Relaxed structures from a DFT study of Al substituting for Si at the coincidence interface of Pnma NiSi(010) with Ta-terminated WC-type TaN(0001)

They can include metastable forms and reference structures, such as a clean host or a free molecule. Learned potentials proposed many of the starting structures, and made any amorphous part.

A slab (AlN57Ni72Si71Ta76), relaxed in r2SCAN with the first 58 atoms held:
277
Lattice="5.1101 5.5699 0 -15.3303 11.1397 0 0 0 34.4" pbc="T T F"
N -0.074 0.085 13.691
N -1.903 2.437 13.698
N 1.021 2.714 13.693
N -3.801 4.75 13.738
N -0.84 5.051 13.725
N 2.139 5.364 13.677
N 0.242 7.666 13.691
N -10.554 9.184 13.733
N -7.588 9.476 13.725
N -4.634 9.766 13.745
N -12.416 11.509 13.699
N -9.488 11.824 13.68
N -6.497 12.125 13.7
N -11.359 14.149 13.678
N -8.415 14.457 13.674
N -8.675 6.841 13.757
N -5.695 7.109 13.754
N -2.747 7.384 13.77
N -1.7 10.045 13.775
Ta 0.819 4.392 15.137
Ta 1.862 7.042 15.098
Ta -7.904 11.197 15.1
Ta -12.706 13.131 15.128
Ta -9.766 13.466 15.105
Ta -6.839 13.784 15.136
Ta -0.34 1.745 15.156
Ta -2.147 4.115 15.248
Ta 3.726 4.629 15.182
Ta -7.13 6.185 15.24
Ta -4.139 6.348 15.224
Ta -1.116 6.737 15.195
Ta -8.928 8.512 15.241
Ta -5.986 8.781 15.188
Ta -3.072 9.076 15.245
Ta -0.087 9.301 15.15
Ta -13.846 10.562 15.159
Ta -10.824 10.837 15.226
Ta -4.951 11.445 15.183
Si 2.403 5.701 17.246
Ni -6.505 12.171 17.19
Ni 1.123 1.718 17.268
Si -0.159 3.743 17.339
Ni 0.737 7.537 17.307
Si -10.601 8.76 17.346
Si -7.922 10.109 17.319
Si -12.514 11.301 17.301
Si -9.82 14.911 17.269
Ni -1.857 2.303 17.388
Si -2.525 5.937 17.367
Si -5.017 9.732 17.426
Si -2.6 10.581 17.409
Ni -8.991 12.522 17.361
Ni -11.563 13.456 17.361
Si -5.064 4.278 17.529
Ni -9.11 6.964 17.486
Ni -4.237 7.472 17.526
Ni -6.747 7.99 17.485
Ni -1.676 8.162 17.463
Al -10.116 15.132 4.457
Ta -0.312 1.749 6.495
Ta -5.157 3.806 6.534
Ta -2.196 4.098 6.519
Ta 0.738 4.394 6.505
Ta 3.651 4.705 6.508
Ta -7.032 6.134 6.545
Ta -4.079 6.439 6.541
Ta -1.13 6.739 6.531
Ta 1.82 7.034 6.511
Ta -8.914 8.466 6.53
Ta -5.96 8.77 6.538
Ta -3.002 9.072 6.545
Ta -13.738 10.56 6.492
Ta -10.807 10.819 6.51
Ta -7.847 11.101 6.518
Ta -4.875 11.403 6.534
Ta -12.683 13.174 6.487
Ta -9.726 13.412 6.5
Ta -6.747 13.737 6.505
N -0.053 0.092 7.958
N -1.938 2.441 7.975
N 1.017 2.726 7.961
N -3.819 4.78 8.004
N -0.862 5.074 7.991
N 2.082 5.374 7.977
N -8.65 6.817 8.008
N -5.697 7.115 8.015
N -2.742 7.414 8.012
N 0.215 7.713 7.996
N -10.532 9.157 7.981
N -7.576 9.454 7.997
N -4.619 9.75 8.01
N -1.665 10.05 8.015
N -12.41 11.516 7.965
N -9.453 11.783 7.979
N -6.494 12.091 7.985
N -11.354 14.147 7.956
N -8.376 14.436 7.959
Ta -0.331 1.747 9.379
Ta -5.174 3.8 9.415
Ta -2.215 4.095 9.402
Ta 0.743 4.387 9.387
Ta 3.706 4.677 9.375
Ta -7.054 6.139 9.429
Ta -4.097 6.435 9.425
Ta -1.14 6.732 9.41
Ta 1.819 7.029 9.39
Ta -8.933 8.48 9.412
Ta -5.976 8.775 9.421
Ta -3.021 9.072 9.428
Ta -13.778 10.536 9.375
Ta -10.817 10.826 9.39
Ta -7.856 11.119 9.396
Ta -4.899 11.413 9.415
Ta -12.702 13.177 9.375
Ta -9.741 13.469 9.375
Ta -6.781 13.758 9.388
N -0.054 0.083 10.821
N -1.933 2.434 10.834
N 1.02 2.723 10.822
N 2.099 5.36 10.824
N -10.544 9.171 10.843
N -12.427 11.513 10.824
N -9.471 11.805 10.829
N -6.507 12.103 10.842
N -11.352 14.155 10.816
N -8.393 14.45 10.82
N -3.821 4.773 10.867
N -0.863 5.068 10.85
N -8.66 6.825 10.871
N -5.705 7.114 10.878
N -2.748 7.41 10.877
N 0.211 7.705 10.85
N -7.586 9.459 10.856
N -4.627 9.754 10.873
N -1.673 10.048 10.882
Ta -0.326 1.747 12.268
Ta -5.168 3.788 12.303
Ta -2.205 4.088 12.304
Ta 0.755 4.381 12.273
Ta 3.706 4.676 12.265
Ta -7.055 6.138 12.331
Ta -4.094 6.426 12.326
Ta -1.135 6.72 12.304
Ta 1.833 7.02 12.264
Ta -8.935 8.492 12.312
Ta -5.978 8.777 12.313
Ta -3.019 9.066 12.333
Ta -13.778 10.54 12.268
Ta -10.823 10.83 12.288
Ta -7.861 11.127 12.272
Ta -4.901 11.421 12.306
Ta -12.703 13.176 12.26
Ta -9.748 13.473 12.252
Ta -6.785 13.771 12.278
Si -0.544 1.054 18.805
Ni 3.729 4.474 18.804
Si 2.022 2.974 18.876
Ni -14.126 10.652 18.91
Si -7.942 13.863 18.871
Si -3.298 3.03 19.013
Ni -1.585 4.534 19.005
Ni 0.97 5.111 18.956
Si -0.665 6.733 18.993
Ni -11.557 10.011 19.029
Si -10.636 12.144 18.976
Ni -4.055 5.281 19.212
Si -5.771 6.772 19.163
Si -8.235 8.347 19.191
Si -3.159 8.531 19.222
Ni -6.536 10.001 19.184
Si -5.62 12.188 19.241
Ni -1.455 10.082 19.287
Ni -9.003 10.607 19.263
Ni -3.976 10.688 19.326
Ni 1.035 1.657 20.545
Ni -1.572 2.327 20.519
Si 2.686 5.702 20.512
Ni -11.7 13.504 20.532
Si -10.008 15.001 20.549
Si 0.11 3.83 20.6
Si -12.579 11.309 20.612
Ni 0.988 7.248 20.68
Ni -9.132 12.816 20.687
Si -4.962 3.885 20.848
Si -2.408 5.778 20.776
Ni -1.543 7.943 20.823
Si -10.07 9.373 20.776
Si -7.457 11.268 20.848
Ni -6.632 13.468 20.818
Si -7.49 5.744 20.941
Ni -9.194 7.212 20.935
Ni -4.111 7.262 20.895
Ni -6.651 7.917 20.949
Si -4.991 9.438 20.921
Si -0.582 1.071 22.194
Si 2.002 2.932 22.196
Ni 3.679 4.456 22.195
Si -3.103 2.926 22.323
Ni -1.429 4.442 22.328
Ni 1.118 5.117 22.256
Ni -14.215 10.726 22.255
Si -10.807 12.244 22.269
Si -8.265 14.131 22.345
Si -0.555 6.637 22.405
Ni -11.681 10.052 22.37
Ni -9.129 10.706 22.385
Ni -3.985 5.129 22.495
Si -3.118 8.517 22.539
Si -5.708 12.198 22.533
Si -5.679 6.638 22.593
Si -8.239 8.522 22.567
Ni -6.555 10.021 22.597
Ni -1.429 10.024 22.575
Ni -4.003 10.687 22.596
Ni 1.02 1.691 23.881
Ni -1.478 2.307 23.905
Si 0.187 3.849 23.946
Si 2.731 5.656 23.921
Ni -11.778 13.524 23.895
Ni 1.086 7.202 23.991
Si -12.636 11.338 24
Ni -9.248 12.865 23.954
Si -10.094 15.082 23.97
Si -2.346 5.722 24.074
Ni -1.463 7.907 24.137
Si -10.145 9.461 24.06
Si -7.604 11.341 24.146
Ni -6.707 13.53 24.105
Si -4.876 3.838 24.189
Ni -9.226 7.234 24.182
Ni -4.038 7.217 24.203
Si -7.512 5.692 24.301
Ni -6.64 7.883 24.279
Si -4.968 9.413 24.279
Si -0.603 0.983 25.553
Si -2.898 2.82 25.619
Ni 3.636 4.415 25.561
Ni -1.325 4.467 25.609
Ni 1.168 5.061 25.598
Ni -14.174 10.759 25.618
Si -10.799 12.434 25.63
Si -8.353 14.196 25.644
Si 1.959 2.845 25.669
Ni -11.724 10.143 25.737
Ni -9.228 10.755 25.673
Si -0.405 6.619 25.766
Si -8.381 8.64 25.775
Si -3.035 8.556 25.792
Ni -6.659 10.071 25.797
Si -5.802 12.227 25.773
Ni -3.872 5.035 25.887
Si -5.594 6.542 25.9
Ni -1.296 9.98 25.935
Ni -4.071 10.73 25.911
Ni 0.795 1.604 27.213
Ni 1.453 7.031 27.234
Ni -6.758 7.947 27.158
Ni -3.974 7.244 27.3
Ni -9.345 7.351 27.295
Ni -1.38 7.815 27.344
Ni -6.906 13.511 27.273
Ni -11.75 13.697 27.321
Si 0.087 3.755 27.383
Si -2.22 5.788 27.428
Si -12.675 11.538 27.35
Si -4.692 3.519 27.471
Si -7.561 5.957 27.496
Si -10.233 9.384 27.459
Si 2.429 4.762 27.573
Si -5.089 9.259 27.585
Si -8.08 11.481 27.605
Ni -2.389 3.603 27.708
Ni -10.406 11.564 27.708
Si -9.414 13.622 27.712
Si -1.435 1.506 27.835
Ni -2.956 9.488 27.892
Ni -5.925 11.257 27.855

A slab (AlN57Ni72Si71Ta76), relaxed in r2SCAN with the first 58 atoms held:
277
Lattice="5.1101 5.5699 0 -15.3303 11.1397 0 0 0 34.4" pbc="T T F"
N -0.074 0.085 13.691
N -1.903 2.437 13.698
N 1.021 2.714 13.693
N -3.801 4.75 13.738
N -0.84 5.051 13.725
N 2.139 5.364 13.677
N 0.242 7.666 13.691
N -10.554 9.184 13.733
N -7.588 9.476 13.725
N -4.634 9.766 13.745
N -12.416 11.509 13.699
N -9.488 11.824 13.68
N -6.497 12.125 13.7
N -11.359 14.149 13.678
N -8.415 14.457 13.674
N -8.675 6.841 13.757
N -5.695 7.109 13.754
N -2.747 7.384 13.77
N -1.7 10.045 13.775
Ta 0.819 4.392 15.137
Ta 1.862 7.042 15.098
Ta -7.904 11.197 15.1
Ta -12.706 13.131 15.128
Ta -9.766 13.466 15.105
Ta -6.839 13.784 15.136
Ta -0.34 1.745 15.156
Ta -2.147 4.115 15.248
Ta 3.726 4.629 15.182
Ta -7.13 6.185 15.24
Ta -4.139 6.348 15.224
Ta -1.116 6.737 15.195
Ta -8.928 8.512 15.241
Ta -5.986 8.781 15.188
Ta -3.072 9.076 15.245
Ta -0.087 9.301 15.15
Ta -13.846 10.562 15.159
Ta -10.824 10.837 15.226
Ta -4.951 11.445 15.183
Si 2.403 5.701 17.246
Ni -6.505 12.171 17.19
Ni 1.123 1.718 17.268
Si -0.159 3.743 17.339
Ni 0.737 7.537 17.307
Si -10.601 8.76 17.346
Si -7.922 10.109 17.319
Si -12.514 11.301 17.301
Si -9.82 14.911 17.269
Ni -1.857 2.303 17.388
Si -2.525 5.937 17.367
Si -5.017 9.732 17.426
Si -2.6 10.581 17.409
Ni -8.991 12.522 17.361
Ni -11.563 13.456 17.361
Si -5.064 4.278 17.529
Ni -9.11 6.964 17.486
Ni -4.237 7.472 17.526
Ni -6.747 7.99 17.485
Ni -1.676 8.162 17.463
Ta -0.317 1.745 6.503
Ta -5.16 3.798 6.534
Ta -2.203 4.093 6.522
Ta 0.757 4.385 6.507
Ta 3.72 4.674 6.499
Ta -7.036 6.136 6.543
Ta -4.082 6.434 6.541
Ta -1.127 6.73 6.529
Ta 1.832 7.024 6.512
Ta -8.913 8.476 6.529
Ta -5.958 8.771 6.539
Ta -3.004 9.069 6.544
Ta -13.758 10.533 6.5
Ta -10.797 10.822 6.509
Ta -7.837 11.114 6.519
Ta -4.88 11.408 6.534
Ta -12.685 13.173 6.499
Ta -9.722 13.462 6.502
Ta -6.761 13.753 6.513
N -0.049 0.083 7.968
N -1.935 2.432 7.98
N 1.026 2.723 7.971
N -3.819 4.775 8.004
N -0.861 5.069 7.989
N 2.1 5.362 7.973
N -8.652 6.82 8.006
N -5.698 7.114 8.014
N -2.743 7.412 8.011
N 0.214 7.707 7.995
N -10.532 9.165 7.985
N -7.575 9.456 7.998
N -4.62 9.752 8.01
N -1.666 10.049 8.014
N -12.418 11.513 7.97
N -9.458 11.803 7.977
N -6.498 12.096 7.99
N -11.344 14.153 7.966
N -8.382 14.444 7.971
Ta -0.329 1.746 9.379
Ta -5.173 3.797 9.414
Ta -2.214 4.092 9.402
Ta 0.745 4.385 9.384
Ta 3.705 4.677 9.375
Ta -7.054 6.139 9.427
Ta -4.097 6.434 9.424
Ta -1.139 6.729 9.408
Ta 1.821 7.023 9.387
Ta -8.934 8.484 9.409
Ta -5.976 8.777 9.42
Ta -3.021 9.071 9.427
Ta -13.776 10.539 9.377
Ta -10.817 10.83 9.387
Ta -7.858 11.123 9.394
Ta -4.899 11.416 9.413
Ta -12.701 13.177 9.375
Ta -9.742 13.469 9.376
Ta -6.782 13.762 9.39
N -0.055 0.083 10.824
N -1.933 2.433 10.835
N 1.021 2.723 10.824
N 2.099 5.359 10.824
N -10.544 9.173 10.845
N -12.426 11.514 10.828
N -9.472 11.806 10.83
N -6.507 12.104 10.843
N -11.352 14.155 10.82
N -8.393 14.45 10.824
N -3.821 4.771 10.866
N -0.863 5.066 10.85
N -8.66 6.827 10.87
N -5.705 7.114 10.877
N -2.748 7.409 10.876
N 0.211 7.704 10.85
N -7.586 9.46 10.855
N -4.627 9.754 10.872
N -1.673 10.048 10.881
Ta -0.326 1.747 12.268
Ta -5.168 3.787 12.303
Ta -2.205 4.087 12.304
Ta 0.754 4.381 12.273
Ta 3.706 4.676 12.266
Ta -7.055 6.138 12.33
Ta -4.094 6.426 12.326
Ta -1.135 6.72 12.303
Ta 1.833 7.02 12.264
Ta -8.935 8.492 12.311
Ta -5.978 8.777 12.313
Ta -3.019 9.066 12.332
Ta -13.778 10.54 12.269
Ta -10.822 10.831 12.288
Ta -7.861 11.127 12.272
Ta -4.901 11.421 12.305
Ta -12.703 13.177 12.261
Ta -9.748 13.473 12.253
Ta -6.784 13.772 12.279
Si -0.544 1.053 18.804
Ni 3.73 4.474 18.803
Si 2.021 2.975 18.876
Ni -14.126 10.653 18.912
Si -7.933 13.862 18.865
Si -3.299 3.03 19.011
Ni -1.586 4.533 19.005
Ni 0.968 5.11 18.955
Si -0.667 6.733 18.992
Ni -11.554 10.013 19.03
Si -10.635 12.145 18.973
Ni -4.057 5.28 19.214
Si -5.771 6.774 19.163
Si -8.236 8.349 19.191
Si -3.162 8.533 19.221
Ni -6.537 10.002 19.184
Si -5.62 12.19 19.241
Ni -1.457 10.083 19.287
Ni -9.003 10.608 19.26
Ni -3.976 10.69 19.325
Ni 1.034 1.655 20.546
Ni -1.575 2.326 20.517
Si 2.681 5.702 20.508
Ni -11.698 13.505 20.531
Si 0.106 3.828 20.599
Si -12.577 11.313 20.612
Si -10.004 15.002 20.551
Ni 0.984 7.248 20.678
Ni -9.129 12.819 20.681
Si -4.966 3.885 20.846
Si -2.408 5.78 20.775
Ni -1.546 7.944 20.821
Si -10.064 9.377 20.779
Si -7.459 11.271 20.847
Ni -6.63 13.47 20.816
Si -7.49 5.747 20.94
Ni -9.194 7.216 20.936
Ni -4.113 7.265 20.895
Ni -6.652 7.92 20.948
Si -4.991 9.442 20.921
Si -0.588 1.07 22.191
Si 2.004 2.927 22.196
Ni 3.673 4.455 22.19
Si -3.11 2.926 22.321
Ni -1.434 4.443 22.33
Ni 1.111 5.114 22.255
Ni -14.214 10.726 22.257
Si -10.798 12.256 22.277
Si -8.258 14.127 22.349
Si -0.559 6.639 22.406
Ni -11.675 10.053 22.359
Ni -9.127 10.716 22.396
Ni -3.987 5.132 22.489
Si -3.118 8.521 22.539
Si -5.711 12.207 22.537
Si -5.678 6.64 22.591
Si -8.238 8.528 22.567
Ni -6.555 10.027 22.595
Ni -1.429 10.025 22.574
Ni -4.005 10.692 22.597
Ni 1.026 1.681 23.878
Ni -1.494 2.311 23.902
Si 0.186 3.831 23.936
Si 2.715 5.65 23.912
Ni -11.781 13.527 23.917
Si -10.105 15.069 23.943
Ni 1.078 7.205 23.996
Si -12.59 11.348 23.985
Ni -9.238 12.881 23.985
Si -2.349 5.719 24.079
Ni -1.462 7.908 24.142
Si -10.147 9.465 24.065
Ni -6.707 13.538 24.121
Si -4.885 3.85 24.189
Ni -9.225 7.233 24.177
Ni -4.036 7.221 24.201
Si -7.595 11.346 24.152
Si -7.511 5.694 24.298
Ni -6.638 7.885 24.276
Si -4.967 9.418 24.28
Si -0.631 0.998 25.517
Ni -14.19 10.78 25.533
Si -2.922 2.848 25.61
Ni 3.613 4.404 25.582
Ni -1.319 4.461 25.611
Ni 1.159 5.03 25.584
Si 1.93 2.796 25.717
Ni -9.213 10.745 25.668
Si -10.747 12.457 25.662
Si -8.355 14.213 25.694
Si -0.409 6.606 25.767
Si -8.374 8.639 25.765
Si -3.031 8.552 25.796
Ni -6.647 10.075 25.804
Ni -11.724 10.173 25.775
Si -5.793 12.236 25.782
Ni -3.875 5.039 25.897
Si -5.595 6.551 25.902
Ni -1.302 9.989 25.94
Ni -4.064 10.733 25.913
Ni 1.427 7.044 27.221
Ni -6.758 7.954 27.165
Ni 0.746 1.481 27.27
Ni -3.973 7.244 27.305
Ni -9.339 7.363 27.302
Ni -1.375 7.81 27.346
Ni -6.883 13.527 27.296
Ni -11.69 13.74 27.332
Si 0.058 3.684 27.389
Si -2.227 5.786 27.441
Si -12.633 11.576 27.357
Si -4.704 3.537 27.488
Si -7.56 5.963 27.501
Si -10.205 9.408 27.463
Si 2.319 4.815 27.596
Si -5.082 9.261 27.584
Si -8.065 11.468 27.599
Al -10.322 15.899 27.64
Ni -2.391 3.599 27.714
Ni -10.369 11.602 27.739
Si -1.485 1.496 27.877
Ni -2.949 9.491 27.895
Ni -5.91 11.262 27.861
Si -9.294 13.621 27.88

A slab (AlN57Ni72Si71Ta76), relaxed in r2SCAN with the first 58 atoms held:
277
Lattice="5.1101 5.5699 0 -15.3303 11.1397 0 0 0 34.4" pbc="T T F"
N -0.074 0.085 13.691
N -1.903 2.437 13.698
N 1.021 2.714 13.693
N -3.801 4.75 13.738
N -0.84 5.051 13.725
N 2.139 5.364 13.677
N 0.242 7.666 13.691
N -10.554 9.184 13.733
N -7.588 9.476 13.725
N -4.634 9.766 13.745
N -12.416 11.509 13.699
N -9.488 11.824 13.68
N -6.497 12.125 13.7
N -11.359 14.149 13.678
N -8.415 14.457 13.674
N -8.675 6.841 13.757
N -5.695 7.109 13.754
N -2.747 7.384 13.77
N -1.7 10.045 13.775
Ta 0.819 4.392 15.137
Ta 1.862 7.042 15.098
Ta -7.904 11.197 15.1
Ta -12.706 13.131 15.128
Ta -9.766 13.466 15.105
Ta -6.839 13.784 15.136
Ta -0.34 1.745 15.156
Ta -2.147 4.115 15.248
Ta 3.726 4.629 15.182
Ta -7.13 6.185 15.24
Ta -4.139 6.348 15.224
Ta -1.116 6.737 15.195
Ta -8.928 8.512 15.241
Ta -5.986 8.781 15.188
Ta -3.072 9.076 15.245
Ta -0.087 9.301 15.15
Ta -13.846 10.562 15.159
Ta -10.824 10.837 15.226
Ta -4.951 11.445 15.183
Si 2.403 5.701 17.246
Ni -6.505 12.171 17.19
Ni 1.123 1.718 17.268
Si -0.159 3.743 17.339
Ni 0.737 7.537 17.307
Si -10.601 8.76 17.346
Si -7.922 10.109 17.319
Si -12.514 11.301 17.301
Si -9.82 14.911 17.269
Ni -1.857 2.303 17.388
Si -2.525 5.937 17.367
Si -5.017 9.732 17.426
Si -2.6 10.581 17.409
Ni -8.991 12.522 17.361
Ni -11.563 13.456 17.361
Si -5.064 4.278 17.529
Ni -9.11 6.964 17.486
Ni -4.237 7.472 17.526
Ni -6.747 7.99 17.485
Ni -1.676 8.162 17.463
Ta -0.317 1.745 6.504
Ta -5.16 3.797 6.535
Ta -2.203 4.093 6.522
Ta 0.757 4.384 6.508
Ta 3.72 4.674 6.5
Ta -7.036 6.135 6.544
Ta -4.082 6.433 6.542
Ta -1.127 6.73 6.529
Ta 1.832 7.024 6.513
Ta -8.913 8.476 6.529
Ta -5.958 8.771 6.54
Ta -3.004 9.069 6.544
Ta -13.758 10.533 6.501
Ta -10.797 10.822 6.509
Ta -7.837 11.113 6.519
Ta -4.88 11.408 6.534
Ta -12.685 13.173 6.5
Ta -9.722 13.462 6.502
Ta -6.761 13.753 6.514
N -0.048 0.083 7.969
N -1.935 2.432 7.981
N 1.026 2.723 7.971
N -3.819 4.775 8.005
N -0.861 5.069 7.99
N 2.1 5.362 7.974
N -8.652 6.82 8.007
N -5.698 7.114 8.014
N -2.743 7.412 8.011
N 0.214 7.707 7.996
N -10.532 9.165 7.986
N -7.575 9.456 7.999
N -4.619 9.752 8.011
N -1.666 10.048 8.014
N -12.418 11.513 7.971
N -9.458 11.803 7.977
N -6.498 12.096 7.99
N -11.344 14.153 7.967
N -8.382 14.444 7.972
Ta -0.329 1.746 9.38
Ta -5.173 3.797 9.415
Ta -2.214 4.091 9.402
Ta 0.746 4.385 9.385
Ta 3.705 4.677 9.376
Ta -7.054 6.139 9.427
Ta -4.097 6.434 9.424
Ta -1.139 6.729 9.409
Ta 1.821 7.023 9.388
Ta -8.934 8.484 9.41
Ta -5.976 8.777 9.42
Ta -3.021 9.071 9.427
Ta -13.776 10.539 9.378
Ta -10.817 10.83 9.387
Ta -7.858 11.123 9.395
Ta -4.9 11.416 9.414
Ta -12.701 13.177 9.376
Ta -9.742 13.469 9.376
Ta -6.782 13.762 9.39
N -0.055 0.083 10.824
N -1.933 2.433 10.835
N 1.021 2.723 10.825
N 2.099 5.359 10.825
N -10.544 9.173 10.845
N -12.426 11.514 10.828
N -9.472 11.806 10.831
N -6.507 12.104 10.843
N -11.352 14.155 10.82
N -8.392 14.45 10.824
N -3.821 4.771 10.867
N -0.863 5.066 10.851
N -8.66 6.827 10.871
N -5.705 7.114 10.878
N -2.748 7.409 10.877
N 0.211 7.704 10.851
N -7.586 9.46 10.856
N -4.627 9.754 10.873
N -1.673 10.048 10.881
Ta -0.326 1.746 12.269
Ta -5.168 3.787 12.303
Ta -2.205 4.087 12.304
Ta 0.755 4.381 12.273
Ta 3.706 4.676 12.267
Ta -7.055 6.138 12.331
Ta -4.093 6.426 12.326
Ta -1.135 6.72 12.303
Ta 1.833 7.02 12.264
Ta -8.935 8.492 12.311
Ta -5.978 8.777 12.313
Ta -3.019 9.066 12.332
Ta -13.778 10.54 12.27
Ta -10.822 10.831 12.289
Ta -7.861 11.127 12.272
Ta -4.901 11.421 12.305
Ta -12.703 13.176 12.261
Ta -9.748 13.473 12.253
Ta -6.784 13.772 12.279
Si -0.545 1.056 18.807
Ni 3.728 4.475 18.805
Si 2.021 2.976 18.876
Ni -14.127 10.657 18.91
Si -7.922 13.858 18.858
Si -3.298 3.027 19.014
Ni -1.587 4.533 19.008
Ni 0.967 5.11 18.956
Si -0.668 6.732 18.994
Ni -11.553 10.015 19.028
Si -10.636 12.147 18.974
Ni -4.057 5.277 19.216
Si -5.769 6.772 19.162
Si -8.236 8.352 19.188
Si -3.161 8.529 19.223
Ni -6.535 10.001 19.183
Si -5.618 12.187 19.24
Ni -1.457 10.081 19.286
Ni -9.002 10.611 19.258
Ni -3.974 10.688 19.325
Ni 1.035 1.659 20.545
Ni -1.576 2.328 20.525
Si 2.677 5.702 20.511
Ni -11.698 13.507 20.533
Si -10.003 15 20.545
Si 0.106 3.832 20.606
Si -12.574 11.316 20.608
Ni 0.98 7.246 20.681
Ni -9.126 12.82 20.675
Si -4.972 3.882 20.846
Si -2.409 5.775 20.782
Ni -1.549 7.94 20.824
Si -10.061 9.379 20.776
Si -7.456 11.272 20.843
Ni -6.625 13.471 20.815
Si -7.489 5.744 20.94
Ni -9.191 7.217 20.932
Ni -4.114 7.263 20.899
Ni -6.652 7.918 20.945
Si -4.99 9.439 20.92
Si -0.583 1.07 22.191
Si 2.001 2.928 22.202
Ni 3.674 4.455 22.188
Ni -14.21 10.729 22.244
Si -3.118 2.926 22.324
Ni -1.436 4.442 22.342
Ni 1.111 5.111 22.268
Si -10.793 12.261 22.276
Si -8.255 14.129 22.342
Si -0.561 6.636 22.412
Ni -11.67 10.058 22.356
Ni -9.122 10.72 22.391
Ni -3.997 5.129 22.49
Si -3.12 8.519 22.543
Si -5.703 12.201 22.527
Si -5.687 6.643 22.595
Si -8.237 8.53 22.566
Ni -6.554 10.026 22.59
Ni -1.434 10.024 22.58
Ni -4.003 10.693 22.597
Ni 1.032 1.679 23.89
Ni -1.495 2.314 23.894
Si 2.724 5.649 23.915
Ni -11.78 13.532 23.917
Si -10.092 15.063 23.922
Si 0.194 3.828 23.959
Ni 1.077 7.194 24.002
Si -12.596 11.35 23.98
Ni -9.232 12.88 23.985
Si -2.373 5.724 24.073
Si -10.136 9.48 24.065
Si -7.585 11.348 24.149
Ni -6.69 13.54 24.095
Si -4.89 3.84 24.194
Ni -9.227 7.246 24.18
Ni -4.05 7.224 24.201
Ni -1.468 7.9 24.15
Si -7.518 5.701 24.299
Ni -6.645 7.891 24.284
Si -4.976 9.425 24.282
Si -0.614 1.025 25.505
Ni -14.2 10.754 25.545
Si -2.929 2.824 25.619
Ni -1.357 4.449 25.572
Ni 3.651 4.41 25.584
Ni 1.181 5.013 25.608
Ni -9.207 10.766 25.679
Si -10.746 12.459 25.658
Si -8.307 14.2 25.667
Si 1.932 2.787 25.757
Si -0.409 6.568 25.762
Si -3.051 8.557 25.793
Si -8.377 8.658 25.77
Ni -6.648 10.088 25.818
Ni -11.716 10.185 25.754
Si -5.795 12.255 25.787
Ni -3.897 5.03 25.898
Si -5.604 6.548 25.91
Ni -1.319 9.988 25.936
Ni -4.068 10.741 25.914
Ni 1.396 7.016 27.235
Ni -6.765 7.956 27.164
Ni 0.762 1.359 27.305
Ni -3.967 7.234 27.303
Ni -9.344 7.403 27.309
Ni -1.401 7.788 27.314
Ni -6.874 13.559 27.315
Ni -11.636 13.769 27.33
Si -2.212 5.747 27.425
Si -12.545 11.605 27.356
Si -4.76 3.53 27.484
Al 0.039 3.733 27.495
Si -7.587 5.974 27.516
Si -10.21 9.459 27.489
Si -10.345 15.872 27.523
Si 2.429 4.852 27.608
Si -5.08 9.251 27.587
Si -8.011 11.5 27.575
Ni -2.489 3.592 27.719
Si -1.476 1.549 27.805
Ni -10.291 11.67 27.777
Ni -2.947 9.49 27.896
Ni -5.864 11.271 27.865
Si -9.254 13.706 27.877
